| formula | symmetry | case | theory | remark | result |
|---|---|---|---|---|---|
| gallium(III) phosphide | - | interstitial phosphorus (P(i)), charge 0, Cs symmetry, local vibrational mode: the highest of 3 found about its light atoms, mainly a stretch of P-P | HSE06 at r2SCAN's lattice | - | harmonic wavenumber (64-site cell, one k-point) 558 cm-1 |
| (10-10)-oriented GaN with one Ga–NH2 bond per surface Ga and one N–H bond per surface N | - | etch step *Ga + *NH2 + HF(g) + HF(g) → *Ga-F + HF(g) + NH3(g) (HF turning NH2 into NH3, with a second HF as the proton's relay), A_cell = 0.99 nm² | r2SCAN+rVV10 | - | zero-point correction to the reaction energy (from the separated reactants to the separated products) 0.02 eV |
| Si(001)-(2×1):H surface (termination intact outside the sites involved) | - | band of the Si-C stretch of CH3 bonded to Si (one mode per cell) at the reacting site after the step SiH3CH3(g) → SiH3* + CH3* (at the two atoms of one dimer (bare Si and bare Si)), 2.4 nm² per periodic cell | PBEsol | not checked against measurements; the product may have lower forms; rough, from few k-points | infrared intensity (per cell, summed over both in-plane directions) 4.0 km/mol |
| amorphous In-Zn oxide (In:Zn = 1:1) | - | Zn atom (with a share of the trapped electrons; neighbours O at 1.86, 1.99 and 2.01 Å; nearest metal In at 2.66 Å; 5.62 Å from the defect) at interstitial H (charge -1; as a hydroxyl; nearest metals In at 2.5 Å, In at 2.7 Å, In at 2.8 Å, In at 2.8 Å and In at 3.1 Å) | LAK ΔSCF on r2SCAN geometries | not checked against measurements; a learned potential made the glass; it may ionize in a larger cell; metals trap two of the electrons, and in HSE06 such forms are almost never as stable as charge +1; without the cell's charged background, about 0.2 eV higher per unit of positive charge | core-level Zn 2p binding-energy shift (relative to its element's mean in the defect-free film) -0.45 eV |
| initially clean monoclinic WO3(001) with 5.5 × 10¹⁴ O atoms per cm² replaced, each by 2 Cl atoms | - | removal of one surface atom as WO2Cl2(g), 1.08 nm² slab cell | rev-vdW-DF2//r2SCAN+rVV10 | not checked against measurements; a rebuilt layer, which a real surface needn't reach; an upper bound | removal energy (at the easiest site found, with any ligands taken from the surface) 2.38 eV |
| bare Ir(111) | - | surface Ir atom (bonded to H and 9 Ir; 0.1 Å above the adsorbate-free surface's top heavy atom) beside intact adsorbed AlHMe2, coverage 0.98 per nm² | r2SCAN+rVV10 | at best metastable, as a reacted form is lower | bond length Ir-H 1.99 Å; shortest bond length Ir-Ir 2.70 Å; longest bond length Ir-Ir 2.74 Å |
| fifth transition state in the aqueous cleavage of the Ge-N bond of GeF3-NH2 (a cluster model of the oxidised surface of a nitride of Ge) by water | - | 3 further explicit waters, in pure water, associative path; at this point: Ge-N breaks and H transfer | ωB97M-V/SMD//B3LYP-D4 | - | Ge-N Wiberg bond order (bond to the leaving group) 0.08; intrinsic atomic orbital charge on the central Ge 1.84 e; intrinsic atomic orbital charge on the leaving N -0.85 e |
| interstitial O near the interface of SiO2 on the polar faces of 4H-SiC | - | 0.7 Å into the amorphous SiO2 from interface 1, the Si face, (0001), of 4H-SiC against SiO2, bonded to 1 C + 1 Si at charge +2, bonded to 1 Si at charge -2 | TASK | one site in one model; shallow levels aren't counted | stable charge with the Fermi level at the VBM of 4H-SiC 2 e; stable charge with the Fermi level at the CBM of 4H-SiC 0.00 e |
| AlN (wurtzite), Sr content 12.5% and Hf content 12.5% of cation sites | - | zero pressure, one Al36Sr6Hf6N48 SQS | r2SCAN | not checked against measurements | lattice constant a 3.277 Å; lattice constant c 5.172 Å |
| Se-substituted InGaZnO4 (R3m, 11.1% of the Ga sublattice, 1.4×10²¹ cm⁻³) | - | crystalline, separate Ga and Zn layers, periodic dopants (q = 0, site sym. m), undoped r2SCAN cell, w/o SOC | HSE06 on r2SCAN geometries | not checked against measurements; another form is close in energy, and other methods may prefer it | calculated mean energy of the minority-spin Se p level in the gap (above the valence band edge) 3.21 eV; calculated bottom of the minority-spin Se p level in the gap (above the valence band edge) 3.19 eV; calculated top of the minority-spin Se p level in the gap (above the valence band edge) 3.24 eV; filling of the minority-spin Se p level in the gap 0.0 %; share on Se of the minority-spin Se p level in the gap 53 % |
| layer of H adatoms on the (100) surface of Rh | - | slab cell with a surface area of 1.16 nm² | optB88-vdW//rev-vdW-DF2 | - | mean formation energy per adsorbate (0.9 per nm², against H2(g)) -0.48 eV; mean formation energy per adsorbate (2.6 per nm², against H2(g)) -0.48 eV; mean formation energy per adsorbate (5.2 per nm², against H2(g)) -0.48 eV; mean formation energy per adsorbate (7.7 per nm², against H2(g)) -0.46 eV; mean formation energy per adsorbate (10.3 per nm², against H2(g)) -0.44 eV; mean formation energy per adsorbate (13.8 per nm², against H2(g)) -0.45 eV |
| orthorhombic (Pca2_1) ZrO2(001) ferroelectric capacitor with O-terminated RuO2(100) electrodes at zero bias | - | 8 cation planes thick, rutile RuO2 strained to fit the film, abrupt single-domain model, polarization counted from cubic fluorite, polarized from bottom to top, with one O moved from the film's outermost layer into the electrode at the top interface, one per 80 Å², neutral cell, planes counted from the interface that the polarization points away from | r2SCAN+rVV10 | not checked against measurements; an electrode reconstructed; the film's middle turned into the tetragonal phase | out-of-plane polar cation-anion offset in cation plane 2 -0.04 Å; out-of-plane polar cation-anion offset in cation plane 3 -0.01 Å; out-of-plane polar cation-anion offset in cation plane 4 -0.01 Å; out-of-plane polar cation-anion offset in cation plane 5 -0.01 Å; out-of-plane polar cation-anion offset in cation plane 6 -0.02 Å; out-of-plane polar cation-anion offset in cation plane 7 0.03 Å |
| tungsten carbide | P-6m2, No. 187 | random substitution of tungsten by ruthenium, defect-to-lattice-site ratio 2.9:100, corresponding to 6% of the tungsten positions | PBEsol | - | root-mean-square displacement of the atoms from their lattice sites 0.01 Å; largest principal strain against the perfect crystal at equal volume (in any cell, uncertain by up to 2 points) 0.1 % |
| hydroxylated Al2O3(0001) of the α phase, with 15.3 bridging OH groups per nm² | - | reaction O-H* + PCl3 → O-PCl2* + HCl (first ligand exchange), A_cell = 1.37 nm² | r2SCAN+rVV10 | - | length of the new P-O bond in the product 1.54 Å |
| interstitial fluorine in amorphous InGaZnO4 | - | charge -1, as a fluoride ion, with F bonded to In at 2.10 Å, Zn at 2.24 Å, In at 2.32 Å | r2SCAN | a learned potential made the glass | highest harmonic wavenumber of the defect's atoms, with the host held 423 cm-1; Bader charge of that F -0.80 e |
| bilayer of boron phosphide on WSSe (S-W-Se from the bottom) midway between AbA Bc and AbA Ca stacking | - | sites labeled bottom to top, uppercase for anions and lowercase for cations, strained to the same lattice parameter | rev-vdW-DF2 | not checked against measurements; sensitive to the choice of valence shells | energy relative to AbA Bc stacking 31.03 meV per unit cell; interlayer spacing between the facing atomic planes 3.553 Å |
| Cr at the Cu/TiN coincidence phase boundary with (111) planes facing each other and Ti-terminated TiN | - | A = 0.66 nm² per solute, coincidence lattice of 4:3 surface meshes, azimuthal rotation 30°, TiN strained by -2.4% and -2.4% | RPBE | the same calculation in r2SCAN missed its lab check; an idealized interface, with no sites tried inside the TiN; the conductor would break within itself first | Rice-Wang change in the work of separation per solute atom (negative if embrittling) (solute on the Cu fracture surface) 0.19 eV |
| the reaction SiH2Cl2* → SiH2Cl* + Cl* on Co/Si-terminated CoSi(100) precovered with 4.3 PF3 per nm² | - | 1.17 nm² cell | rev-vdW-DF2 | this method missed its lab check on clean surfaces' barriers; the barrier may be too low, as DFT didn't follow the whole path | activation barrier from the adsorbed reactant 0.78 eV; reverse activation barrier from the separately adsorbed products 1.10 eV; energy of the transition state relative to the gas-phase reactant -0.10 eV; energy of the transition state less that on the clean surface, both relative to the gas 1.14 eV |
| BAs (F-43m) with Si on 1.56% of the As sites (5.7×10²⁰ cm⁻³) | - | periodic array of neutral dopants, at the undoped r2SCAN lattice, site symmetry -43m | r2SCAN | not checked against measurements | mean nearest-neighbor distance of Si 2.034 Å; displacement of Si from the lattice site 0.00 Å; mean nearest-neighbor distance of the replaced atom in the undoped host 2.072 Å |
| Si-H bond oxidation by Cl2 in water, with the Si(OSiH3)3-H cluster representing silicon's native oxide | - | etchant conc. 1 M, single-step oxidation, 3 added explicit H₂O | r2SCAN-D4/SMD//B3LYP-D4 | this method missed its lab check; the change with temperature is unreliable | log10 of the Eyring rate per bond in s⁻¹ (80 °C, 1 mol/L of etchant) 1.1 |
| layered hexagonal (held flat) Al0.67Sc0.33N with C on 4.17% of the anion sites and O on 4.17% of the anion sites | - | stress-free, one quasi-random Al32Sc16C2N44O2 cell | LDA | not checked against measurements | energy relative to the wurtzite phase 45.6 meV per formula unit |
| elementary step Si2H6* → SiH3SiH2* + H* on the Si termination of Mo3Si(110) at 7.4 nm⁻² Br precoverage | - | slab cell with a surface area of 1.35 nm² | RPBE//rev-vdW-DF2 | the layer rearranges into a higher form than its reference, and a lower one may exist; it binds differently on the clean surface | energy of the transition state less that on the clean surface, both relative to the gas 2.52 eV |
| gallium zinc oxide (amorphous, 5 Ga per 1 Zn) | - | O atom (neighbours Ga at 1.79 Å (which has 4 O), Ga at 1.93 Å (5 O), Zn at 2.00 Å (4 O)), sample 8, generated by quenching, no defect introduced, smeared by 1 eV, energy axis anchored to the peak position measured for ZnO | r2SCAN with a full core hole | such values missed their lab check; a learned potential made the glass | onset of the O K-edge absorption (where the cross-section reaches 0.25 Mb) 532.27 eV; centroid of the O K-edge absorption (over 528 to 548 eV) 538.52 eV; peak energy of the O K-edge absorption (1st of 4 peaks) 534.5 eV; peak energy of the O K-edge absorption (2nd of 4 peaks) 536.7 eV; peak energy of the O K-edge absorption (3rd of 4 peaks) 539.2 eV; peak energy of the O K-edge absorption (4th of 4 peaks) 541.3 eV |
| aluminum nitride | - | complex of an oxygen atom occupying a nitrogen lattice site and a calcium atom occupying an aluminum lattice site (ON–CaAl), charge +1, spin 1/2, about C1 symmetry, nucleus: Ca with 4 N at 2.16 to 2.86 Å and 1 O at 2.20 Å, part of the defect, 2.22 Å from the atom with the most spin | HSE06 | the isotropic part lacks core polarization | isotropic ⁴³Ca hyperfine coupling a -24.5 MHz; axial ⁴³Ca hyperfine coupling b (A∥ = a + 2b) -7.26 MHz |